Computed values

We ran rev-vdW-DF2 on C$_{2}$H$_{2}$ adsorbed on Rh(111) with an I precoverage of 4.0 nm⁻² (simulation cell of 1.01 nm² in the surface plane) (remark: this method missed its lab check on clean surfaces) and found that its adsorbate binding energy (negative = attractive) is -2.24 eV and its shift in adsorption energy vs. the clean surface (positive if weaker) is 0.62 eV.

We ran CCSD(T)-corrected RPA+rSE//r²SCAN+rVV10 on MoOCl$_{4}$ adsorbate on non-crystalline SiO$_{2}$ with an areal density of 4.1 OH groups per nm² (molecular adsorption, coverage 0.69 nm⁻²) (remark: not checked against measurements; one small patch, and a learned potential made the glass; the surface is metastable, as it has a lower form) and found that its electronic adsorption energy ΔE$_{ads}$, exothermic negative is -0.92 eV.

When N2H4 adsorbed on Ir(111) precovered with 3.1 acac per nm² (1.61 nm² cell, acac: acetylacetonate) is calculated with r²SCAN+rVV10//rev-vdW-DF2 (remark: the same calculation in rev-vdW-DF2 missed its lab check on clean surfaces; the layer rearranges into a higher form than its reference, and a lower one may exist; the layer has a lower arrangement that the search missed; the search may have missed a lower arrangement of the layer), the adsorbate binding energy (negative = attractive) is -1.86 eV.

When adsorbed SF$_{6}$ on the hydroxylated ($\bar{1}$11) surface of monoclinic ZrO$_{2}$, with 4.5 bridging OH groups per nm² (molecular adsorption, coverage 0.75 nm⁻²) is calculated with ωB97M-V//r²SCAN+rVV10 (remark: not checked against measurements), the electronic adsorption energy ΔE$_{ads}$, exothermic negative is -0.42 eV.

When WF$_{6}$ on a Ge(100)-(2×1) slab whose dimers each hold one OH and one H, with all OH on the same side of the row (molecular adsorption, coverage 0.78 nm⁻²) is calculated with RPBE-D3//r²SCAN+rVV10 (remark: not checked against measurements), the electronic adsorption energy ΔE$_{ads}$, exothermic negative is -0.42 eV.

We ran r²SCAN+rVV10 on AsH$_{3}$ on rutile-phase SnO$_{2}$(110) bearing 4.7 singly coordinated OH and 4.7 bridging OH per nm² (molecular adsorption, coverage 0.78 nm⁻²) (remark: not checked against measurements; depends on the slab's thickness) and found that its electronic adsorption energy ΔE$_{ads}$, exothermic negative is -0.26 eV.

We ran ωB97M-V//r²SCAN+rVV10 on C$_{2}$H$_{4}$/a-Al$_{2}$O$_{3}$ (7.2 F nm⁻²) (molecular adsorption, coverage 0.90 nm⁻²) (remark: not checked against measurements; one small patch, and a learned potential made the glass; the surface is metastable, as it has a lower form) and found that its electronic adsorption energy ΔE$_{ads}$, exothermic negative is -0.77 eV.

We ran CCSD(T)-corrected RPA+rSE//r²SCAN+rVV10 on BCl$_{3}$ on the Si(100)-(2×1):Cl surface, one Cl on every dimer atom (molecular adsorption, coverage 0.85 nm⁻²) (remark: not checked against measurements) and found that its electronic adsorption energy ΔE$_{ads}$, exothermic negative is -0.25 eV.

We ran r²SCAN+rVV10//rev-vdW-DF2 on Al(CH$_{2}$CHCH$_{2}$)I$_{2}$ on the mixed aluminum/iridium-terminated IrAl (110) surface (remark: the same calculation in rev-vdW-DF2 missed its lab check) and found that its adsorbate binding energy (negative = attractive) is -4.19 eV and its formation energy taking Al(s), CH$_{4}$(g), HI(g) and H$_{2}$(g) as the reference states is -2.44 eV.

We ran optB88-vdW//rev-vdW-DF2 on H$_{2}$O on the (110) surface of molybdenum (remark: the same calculation in rev-vdW-DF2 missed its lab check) and found that its adsorbate binding energy (negative = attractive) is -0.69 eV.

We ran HSE06-D3//r²SCAN+rVV10 on SiCl$_{4}$ on the hydroxylated (111) surface of cubic bixbyite Y$_{2}$O$_{3}$, 3.1 bridging OH nm⁻² (molecular adsorption, coverage 0.52 nm⁻²) (remark: not checked against measurements; at best metastable, as a reacted form is lower in r2SCAN+rVV10) and found that its electronic adsorption energy ΔE$_{ads}$, exothermic negative is -2.38 eV.

We ran ωB97M-V//r²SCAN+rVV10 on HF adsorbed on AlN(0001), with NH2 on three in four of the top Al atoms and NH3 on the rest (coverage 1.00 per nm², intact) (remark: not checked against measurements; the slab has an unscreened polarization field; at best metastable, as a reacted form is lower in r2SCAN+rVV10) and found that its electronic adsorption energy ΔE$_{ads}$, exothermic negative is -0.34 eV.

We ran rev-vdW-DF2 on atomic O adsorbed on bare TiN(111), ending in Ti (areal density of adsorbates: 1.08 nm⁻²) (remark: the same calculation in r2SCAN+rVV10 missed its lab check) and found that its electronic adsorption energy ΔE$_{ads}$, exothermic negative is -8.75 eV and its adsorption energy relative to ½ O$_{2}$ is -5.67 eV.

When Ni(acac)2 adsorbed on bare Cu(111) (molecular adsorption, coverage 0.67 nm⁻²) is calculated with r²SCAN+rVV10 (remark: this method missed its lab check), the electronic adsorption energy ΔE$_{ads}$, exothermic negative is -1.89 eV.

When H$_{2}$O on a free-standing WSe$_{2}$ monolayer (molecular adsorption, coverage 0.66 nm⁻²) is calculated with r²SCAN+rVV10 (remark: not checked against measurements), the electronic adsorption energy ΔE$_{ads}$, exothermic negative is -0.14 eV.

We ran RPBE//rev-vdW-DF2 on Ni(PF$_{3}$)$_{4}$ on Ni/Si-terminated NiSi(111) with 2.6 preadsorbed H atoms/nm² (simulation cell of 1.54 nm² in the surface plane) (remark: the same calculation in rev-vdW-DF2 missed its lab check on clean surfaces) and found that its adsorbate binding energy (negative = attractive) is 0.24 eV and its shift in adsorption energy vs. the clean surface (positive if weaker) is -0.01 eV.

We ran r²SCAN+rVV10//rev-vdW-DF2 on AlCpCl2 adsorbed on Al/Ni-terminated NiAl(110) (remark: the same calculation in rev-vdW-DF2 missed its lab check) and found that its adsorbate binding energy (negative = attractive) is -1.69 eV and its formation energy taking Al(s), CH$_{4}$(g), HCl(g) and H$_{2}$(g) as the reference states is 2.52 eV.

When Ru(PhEt)(chd) adsorbed on Ru(0001) precovered with 5.0 O per nm² (1.59 nm² cell, PhEt: ethylbenzene, chd: 1,3-cyclohexadiene) is calculated with RPBE//rev-vdW-DF2 (remark: the same calculation in rev-vdW-DF2 missed its lab check on clean surfaces), the adsorbate binding energy (negative = attractive) is 0.62 eV and the shift in adsorption energy vs. the clean surface (positive if weaker) is 0.23 eV.

We ran RPA@PBEsol//r²SCAN+rVV10 on H$_{2}$S adsorbed on the fluorinated wurtzite ZnO(10$\bar{1}$0) surface with a surface F density of 11.9 nm⁻² (molecular adsorption, coverage 0.75 nm⁻²) (remark: not checked against measurements; the surface is metastable, as it has a lower form; a bond of the surface opens) and found that its electronic adsorption energy ΔE$_{ads}$, exothermic negative is -0.61 eV.

We ran RPBE-D3//r²SCAN+rVV10 on TiCl$_{4}$ on hydroxylated anatase TiO$_{2}$(001) with 4.7 terminal OH per nm² (molecular adsorption, coverage 0.78 nm⁻²) (remark: not checked against measurements; the real surface's reconstruction is left out; a bond of the surface opens) and found that its electronic adsorption energy ΔE$_{ads}$, exothermic negative is -0.98 eV.

When InMe3 adsorbed on a free monolayer of MoS2 (molecular adsorption, coverage 0.72 nm⁻²) is calculated with RPBE-D3//r²SCAN+rVV10 (remark: not checked against measurements), the electronic adsorption energy ΔE$_{ads}$, exothermic negative is -0.61 eV.

We ran ωB97M-V//r²SCAN+rVV10 on iPrOH adsorbed on bare α-MoO3(010) (coverage 0.77 per nm², intact) and found that its electronic adsorption energy ΔE$_{ads}$, exothermic negative is -0.48 eV.

When Al(CH3)3 adsorbed on Al-terminated θ-CuAl2(001) precovered with 1.6 dmap per nm² (1.83 nm² cell, dmap: 1-dimethylamino-2-propoxide) is calculated with optB88-vdW//rev-vdW-DF2 (remark: the same calculation in rev-vdW-DF2 missed its lab check on clean surfaces), the adsorbate binding energy (negative = attractive) is -1.13 eV.

We ran HSE06-D3//r²SCAN+rVV10 on H2O adsorbed on a free monolayer of h-BN (coverage 0.74 per nm², intact) (remark: not checked against measurements) and found that its electronic adsorption energy ΔE$_{ads}$, exothermic negative is -0.13 eV.